Simulation summary

At the CCSD(T)//ωB97X-D3(BJ) level, InBr⁺ formation from gas-phase InBr₂ (e⁻ + InBr₂ → InBr⁺ + Br + 2e⁻) (remark: not checked against measurements) shows a thermochemical threshold Eth(0 K) of 10.61 eV.

At the harmonic transition-state theory on optB88-vdW//rev-vdW-DF2 level, CH₃N(CH₃)CCH* → N(CH₃)₂* + CHC* on Al/Ni-terminated NiAl(110) (remark: the same calculation in rev-vdW-DF2 missed its lab check on barriers) shows a decadic logarithm of the forward rate coefficient in s⁻¹ at 200 °C of 6.4, a decadic logarithm of the forward rate coefficient in s⁻¹ at 300 °C of 7.5, a decadic logarithm of the forward rate coefficient in s⁻¹ at 400 °C of 8.4, a log10 of the site-normalized backward rate constant in s⁻¹ at unit coverages, 300 °C of 9.4 and a base-10 logarithm of the reactive sticking coefficient at 300 °C of 0.0.

According to RPBE//rev-vdW-DF2, AlH(N(CH₃)₃)* → AlH* + N(CH₃)₃* on the Ru(0001) surface has an Ea from the adsorbed reactant of 1.30 eV.

At the r2SCAN level, an O atom (neighbours Ga at 1.89 Å (which has 4 O), Ga at 1.91 Å (4 O), In at 2.17 Å (5 O); 3.03 Å from the defect) at an O vacancy (charge +1; the missing O was bonded to 3 In; nearest metals In at 1.8 Å, In at 2.1 Å, In at 2.3 Å, In at 3.1 Å and Ga at 3.3 Å) in a-InGaZnO (In:Ga:Zn = 2:1:1) (remark: a learned potential made the glass; it may ionize in a larger cell; this form is never the stable one in HSE06) shows a s-orbital spin population in the atom's PAW sphere of 0.010 electrons and an on-site p spin magnetisation within the PAW radius of 0.045 electrons.